Computed values

With RPBE//rev-vdW-DF2, we obtain for MoO2Cl2 adsorbed on Mo(321) precovered with 16.2 B per nm² (1.11 nm² cell) (remark: the same calculation in rev-vdW-DF2 missed its lab check on clean surfaces; it may split as it lands; an adsorbed state may be short-lived; the search may have missed a lower arrangement of the layer) a change in adsorption energy from the clean surface (positive if weaker) of 2.26 eV.
Calculations on an O atom (bonded to 4 Zn at 1.91 to 2.05 Å) in amorphous ternary oxide containing gallium and zinc in a mole ratio of 1 to 2 (pristine, quenched model 3) with LAK on r2SCAN geometries (remark: such values missed their lab check; a learned potential made the glass) yield a quadrupole coupling C_Q of ¹⁷O of -1.63 MHz.
With hybrid DFT (HSE06), we obtain for interstitial carbon near the 4H-SiC(0001)/Al₂O₃ interface (0.6 Å deep in amorphous Al₂O₃, counted from interface 2 (C face (000-1) of 4H-SiC), coordinated by 1 C and 1 O at charge +2, by 1 Al, 1 C and 1 O at charge -4) (remark: one site in one model; includes a wider rearrangement of the stack; this method missed its lab check) an effective correlation energy U (charge +1) of -2.38 eV and an effective correlation energy U (charge 0) of 4.59 eV.
Calculations on an O atom (bonded to 2 In and 2 Zn; 2.65 Å from the defect) at interstitial H (charge -1; as a hydroxyl; nearest metals In at 2.7 Å, Zn at 2.7 Å, Ga at 2.8 Å, Zn at 2.8 Å and Zn at 3.3 Å) in amorphous multicomponent oxide with In, Ga and Zn cations in a mole ratio of 5:1:6 with HSE06 on r2SCAN geometries (remark: such values missed their lab check; a learned potential made the glass; it may ionize in a larger cell; metals trap two of the electrons, and in HSE06 such forms are almost never as stable as charge +1) yield a quadrupole coupling C_Q of ¹⁷O of 6.11 MHz.
Calculations on gaseous SiCl3(hfac) (name: trichloro(hexafluoroacetylacetonato)silane) with binary-encounter-Bethe (BEB) theory on Hartree-Fock orbitals with an ωB97M-V threshold (remark: not checked against measurements) yield an electron-impact ionization rate coefficient (Maxwellian electrons, kT = 2 eV) of 1.8e-16 m³/s, an electron-impact ionization rate coefficient (Maxwellian electrons, kT = 3 eV) of 2e-15 m³/s, an electron-impact ionization rate coefficient (Maxwellian electrons, kT = 5 eV) of 1.8e-14 m³/s and an electron-impact ionization rate coefficient (Maxwellian electrons, kT = 10 eV) of 1.2e-13 m³/s.
Calculations on the band of the bend of OH bonded to Al (one mode per cell) at the reacting site before the step O-H* + SiMe3(NMe2) → O-SiMe3* + HNMe2 on hydroxylated α-Al₂O₃(1-102) (4.1 terminal OH/nm², 4.1 bridging OH/nm²) (slab model with a cell area of 1.2 nm²) with rev-vdW-DF2 (remark: such values missed their lab check in r2SCAN+rVV10) yield a harmonic wavenumber of 743 cm-1.
Calculations on the reaction OH* + N2H4 → NHNH2* + H2O (surface group's replacement) on hydroxylated rutile SnO₂(110) with 4.7 on-top OH and 4.7 bridging OH per square nanometre (1.29 nm² simulation cell) with RPBE//r2SCAN+rVV10 (remark: not checked against measurements; sensitive to the slab's thickness) yield an adsorption energy before reaction (negative if bound) of -0.17 eV, a reaction energy (from the separated reactants to the separated products, at the best site found) of 0.23 eV and a reaction energy (from the separated reactants to the adsorbed products, before desorption) of 0.34 eV.
With r2SCAN molecular dynamics, we obtain for one impact of a neutral 5 eV Cl atom on F/Si(100) at a coverage of 13.5 atoms/nm² (starting from the clean p(2×2) buckled-dimer surface) (normal incidence (θ = 0°), target point 0.1 Å from the highest Si atom, passing 1.30 Å from F 0.8 Å above the top and 1.50 Å from F 0.6 Å above the top, slab held at 0 K, depth below the uppermost host atom (negative values above it)) (remark: one trajectory, not a mean) a kinetic energy of the slab (at 116.3 fs) of 2.72 eV, a kinetic energy of the slab (at 158.7 fs) of 2.76 eV, a kinetic energy of the slab (at 201.5 fs) of 2.73 eV and a kinetic energy of the slab (at 242.1 fs) of 2.96 eV.
Calculations on HF₂⁻-mediated Y–O bond scission in the Y₂O₃ model cluster Y(OH)₂(H₂O)-OY(OH)₂(H₂O) in water (3 additional explicit waters, etchant concentration 1 mol/L, via initial coordination of the entering group to the metal) with B3LYP-D4/C-PCM (remark: this method missed its lab check; the metal has fewer neighbors than in many solids, so may react far more easily than its film; the metal may hold too few waters; ωB97M-V's barriers on metals are below measured ones; forms with a further bridge, which can be much lower, were left out) yield a Gibbs energy rise at 25 °C (between the two points that set ωB97M-V's barrier) of 38.4 kJ/mol.
Calculations on the (001) surface of Pt2Si in I4/mmm (17.9 Å slab, relaxed in the 1×1 cell, cut between atomic planes 1.49 Å apart, with Si outermost on one side and Pt on the other) with DFT (r2SCAN) yield a work function (on the side cut with Si outermost) of 4.92 eV and a work function (on the side cut with Pt outermost) of 5.54 eV.
Calculations on the reaction SiH3Cl* → SiH2Cl* + H* on Si-terminated TaSi2(10-12) precovered with 11.8 Si per nm² (1.53 nm² cell) with r2SCAN+rVV10//rev-vdW-DF2 (remark: the same calculation in rev-vdW-DF2 missed its lab check on clean surfaces' barriers) yield an activation barrier from the adsorbed reactant of 0.49 eV, a reverse activation barrier from the separately adsorbed products of 1.82 eV and an energy of the transition state relative to the gas-phase reactant of 0.07 eV.
Calculations on the reaction Cu(hfac)(cod)* → Cu(CF3C(O)CC(CF3)O)(cod)* + H* on Al/Cu-terminated θ-CuAl2(101) (cod: 1,5-cyclooctadiene, hfac: hexafluoroacetylacetonate) with harmonic transition-state theory on RPBE//rev-vdW-DF2 (remark: the surface itself rearranges; the barrier may be too low, as DFT didn't follow the whole path; a much lower path may exist; it probably has a faster way to split) yield a log10 of the forward rate constant in s⁻¹ (200 °C) of -3.6, a log10 of the forward rate constant in s⁻¹ (300 °C) of -0.5, a log10 of the forward rate constant in s⁻¹ (400 °C) of 1.7, a log10 of the backward rate constant in s⁻¹ (300 °C, per site at unit coverages) of 4.6 and a log10 of the reaction probability per collision from the gas (300 °C) of -17.6.
Calculations on the reaction W(C6H6)2* + O* → W(cyclo[CCHCHCHCHCH])(C6H6)* + OH* on W(110) with harmonic transition-state theory on rev-vdW-DF2 (remark: this method missed its lab check on barriers; an adsorbate's ring lies on the surface, and has nearly left its metal) yield a log10 of the backward rate constant in s⁻¹ (300 °C, per site at unit coverages) of -26.5.
Calculations on atomic H on H-precovered (10.7 nm⁻²) Al/Ni-terminated NiAl(110) (periodic surface cell of 0.94 square nanometres) with optB88-vdW//rev-vdW-DF2 (remark: the same calculation in rev-vdW-DF2 missed its lab check on clean surfaces) yield a formation energy (against H2(g)) of 0.04 eV and a change in adsorption energy from the clean surface (positive if weaker) of 0.29 eV.
Calculations on an N atom (bonded to 2 C and Zr, and to Si of the surface; one of 3 alike) of intact adsorbed Zr(NMe2)4 on bare β-Si₃N₄ (0001) surface (surface concentration Γ = 0.67 nm⁻²) with HSE06 ΔSCF on r2SCAN+rVV10 geometries (remark: not checked against measurements; the surface is metastable, as it has a lower form; partly dissociated, with a bond stretched by over 18%) yield a core-level N 1s binding-energy shift (relative to N bonded to 2 C and Zr in gaseous Zr(NMe2)4) of 1.83 eV.
With r2SCAN+rVV10, we obtain for the band of the Zr-O stretch of O bonded to Mo and Zr (mixed with the Mo-O stretch of O bonded to Mo and three Zr; Mo-Cl stretch of Cl bonded to Mo; one mode per cell) at the reacting site after the step MoO2Cl2 → MoO2Cl* + Cl* on ZrO₂(-111) (monoclinic, clean surface) (slab model with a cell area of 1.3 nm²) (remark: the product may have lower forms) a mean length of the stretching bonds of 2.323 Å, a Cartesian force constant between the bond's two atoms (along the bond) of 0.2 eV/Å² and a share of the named motion in the band of 23 %.
Calculations on an ordered monolayer of the carboxylic acid C8H8O2 (R-COOH → RCOO* + ½ H2, R = benzyl) on (111) face of bare copper (molecules packed at 5.21 per nm², 2 to a cell) with rev-vdW-DF2 (remark: this kind of calculation missed its lab check; such tilts were far too large) yield a mean tilt of the tails from the surface normal of 41.5 degrees.
Calculations on a Ga atom (bonded to 4 O; 3.92 Å from the defect) at interstitial H (charge -1; as a hydroxyl; nearest metals Zn at 2.7 Å, In at 2.7 Å, In at 3.1 Å, Zn at 3.2 Å and Ga at 3.3 Å) in amorphous multicomponent oxide with In, Ga and Zn cations in a mole ratio of 1:4:1 with HSE06 on r2SCAN geometries (remark: such values missed their lab check; a learned potential made the glass; metals trap two of the electrons, and in HSE06 such forms are almost never as stable as charge +1) yield a quadrupole coupling C_Q of ⁷¹Ga of 13.4 MHz.
Calculations on Ca/W co-substituted Pca2₁ HfO₂ (Ca on 6.25% of cation sites, W on 6.25% of cation sites) (mechanically free, single SQS configuration Hf₂₈Ca₂W₂O₆₄, uniform polarization flip, spacer layers turn polar and polar layers turn into spacers) with r2SCAN+rVV10 yield a mean travel of the anions relative to the cations of 0.568 Å and an effective charge of an anion over its travel of -1.96 e.
With LAK with a full core hole on r2SCAN geometries, we obtain for an O atom (neighbours Ga at 1.94 Å (which has 4 O), In at 2.10 Å (5 O), In at 2.16 Å (6 O); 1.68 Å from the defect) at an O vacancy (charge +2; the missing O was bonded to 4 In; nearest metals In at 2.3 Å, In at 2.4 Å, In at 2.4 Å, Zn at 2.8 Å and In at 3.3 Å) in amorphous multicomponent oxide with In, Ga and Zn cations in a mole ratio of 1:1:2 (broadening of 1 eV, energy axis shifted so the ZnO peak matches experiment) (remark: such values missed their lab check; a learned potential made the glass; includes a lasting rearrangement of the glass) an onset of the O K-edge absorption (where the cross-section reaches 0.25 Mb) of 531.51 eV, a centroid of the O K-edge absorption (over 528 to 548 eV) of 538.54 eV, a peak energy of the O K-edge absorption (1st of 4 peaks) of 533.1 eV, a peak energy of the O K-edge absorption (2nd of 4 peaks) of 538.2 eV, a peak energy of the O K-edge absorption (3rd of 4 peaks) of 541.7 eV and a peak energy of the O K-edge absorption (4th of 4 peaks) of 545.7 eV.
Calculations on N on Si's site with added H near the interface of nitrided SiO2 on Si(001) (4.2 Å from interface 1 on the Si side) with HISS (remark: one site in one model; not checked against measurements) yield a passivation reaction energy (negative if exothermic) exchanging atoms with H2 molecules (Fermi level at mid-gap of Si) of -0.99 eV.
With TASK, we obtain for S-decorated O vacancy near the interface of amorphous SiO₂ on amorphous InGaZnO₄ (distance from interface 1 into the amorphous SiO₂: 5.6 Å) (remark: one site in one model; shallow levels aren't counted) a stable charge with the Fermi level at the VBM of amorphous InGaZnO4 of 1 e and a stable charge with the Fermi level at the CBM of amorphous InGaZnO4 of 0.00 e.
With HSE06 on r2SCAN geometries, we obtain for an O atom (bonded to 1 In, 1 Ga and 2 Zn; 3.64 Å from the defect) at an O vacancy holding two H (charge +2; as one H on metal and a hydroxyl; the missing O was bonded to 2 Ga and 2 Zn; nearest metals Zn at 1.5 Å, Ga at 1.9 Å, Zn at 2.2 Å, Ga at 2.3 Å and Ga at 3.3 Å) in amorphous multicomponent oxide with In, Ga and Zn cations in a mole ratio of 1:3:2 (remark: such values missed their lab check; a learned potential made the glass) a quadrupole coupling C_Q of ¹⁷O of 3.76 MHz.
Calculations on Ga on C's site in 4H-SiC in P63mc (4H polytype, hexagonal (h) C site, neutral, 1 unpaired electron, 1e20 defects/cm³, 300 K, relaxation-time approximation) with HSE06 (partly with r2SCAN force constants) + T-matrix and Boltzmann transport (remark: the same calculation in r2SCAN missed its lab check; leaves out scattering by the defect's spin or reorientation; rough, as its electronic state depends on the k-points) yield a phonon frequency (below which 50% of the heat is carried) of 2.4 THz and a phonon mean free path (below which 50% of the heat is carried) of 850 nm.
Calculations on the equilibrium [CeF₃(H₂O)₄](aq) + F⁻(aq) ⇌ [CeF₄(H₂O)₃]⁻(aq) + H₂O with r2SCAN-D4/SMD//B3LYP-D4 with no outer waters (remark: the same calculation in ωB97M-V/SMD missed its lab check; the method's mean absolute error on like measurements is 10.1 log units; Ce's f orbital was held fixed, which can move it by several kJ/mol) yield a log10 of the binding constant at 25 °C of 11.4.
With DFT (r2SCAN), we obtain for the V(O)-Si(Zn) complex in ZnO (N↑ − N↓ equivalent to 1 μB at q = +3 and 0 μB at q = +2) (remark: one charge is never the lowest (negative U); the pair isn't bound at some charges; such values missed their lab check) a relaxation energy (charge +3, from the geometry of charge +2) of 0.80 eV, a Huang Rhys factor (charge +3, from the geometry of charge +2) of 48, an effective phonon energy (charge +3, along the +3/+2 configuration coordinate) of 13 meV, a relaxation energy (charge +2, from the geometry of charge +3) of 0.82 eV, a Huang Rhys factor (charge +2, from the geometry of charge +3) of 32 and an effective phonon energy (charge +2, along the +3/+2 configuration coordinate) of 21 meV.
Calculations on Ru(Me-amd)2(CO)2 adsorbed on Ru(0001) precovered with 5.0 CH3 per nm² (1.59 nm² cell, Me-amd: N,N'-dimethylacetamidinate) with optB88-vdW//rev-vdW-DF2 (remark: the same calculation in rev-vdW-DF2 missed its lab check on clean surfaces) yield an adsorption energy (negative if bound) of -2.44 eV.
Calculations on one impact of a neutral 5 eV F atom on fluorinated monoclinic HfO2(-111), with 18.3 F per nm² (incident along the normal, aimed at a point 0.1 Å from the highest Hf atom, on a line that passes 0.54 Å from F 1.8 Å above the top and 0.10 Å from Hf at the top, slab at 0 K, depths below the host's highest atom, negative above it) with r2SCAN molecular dynamics (remark: the total energy wasn't well conserved; one trajectory, not a mean) yield a gain in potential energy (at 1.3 fs) of -0.02 eV, a gain in potential energy (at 10.1 fs) of -0.07 eV, a gain in potential energy (at 19 fs) of 0.96 eV, a gain in potential energy (at 23.7 fs) of 2.34 eV, a gain in potential energy (at 35.1 fs) of 0.69 eV and a gain in potential energy (at 54.6 fs) of 2.64 eV.
Calculations on a single Cr adatom at an A step (with a square microfacet) of Pd(111) with r2SCAN+rVV10 (remark: this method missed its lab check on metal adatoms; the slab's magnetism may be an artefact) yield an adsorption energy at the step's foot, from the free atom (negative if bound) of -3.909 eV.
Calculations on the reaction H2* → 2 H* on Al/Ir-terminated IrAl(110) precovered with 3.9 Al per nm² (periodic surface cell of 1.02 square nanometres) with r2SCAN+rVV10//rev-vdW-DF2 (remark: the same calculation in rev-vdW-DF2 missed its lab check on clean surfaces' barriers) yield an activation barrier from the adsorbed reactant of 1.18 eV, a reverse activation barrier from the separately adsorbed products of 2.64 eV and an energy of the transition state relative to the gas-phase reactant of 1.11 eV.
With RPBE, we obtain for Nb₃B₄ in Immm, #71 (remark: not checked against measurements) a squared Drude plasma energy (along a) of 37.0 eV², a squared Drude plasma energy (along b) of 30.2 eV² and a squared Drude plasma energy (along c) of 27.7 eV².
Calculations on an In atom (bonded to 6 O at 2.05 to 2.36 Å) in amorphous ternary oxide containing indium and gallium in a mole ratio of 1 to 2 (pristine, quenched model 8) with LAK on r2SCAN geometries (remark: such values missed their lab check, which had only other elements; a learned potential made the glass) yield a quadrupole coupling C_Q of ¹¹⁵In of -345 MHz.